orthorhombic K$_2$NaTlP$_2$ [Ibam]; HSE06; theoretical E$_g$: 1.37 eV
CaSiTeO6 [P312]; HSE06; theoretical E$_g$: 5.47 eV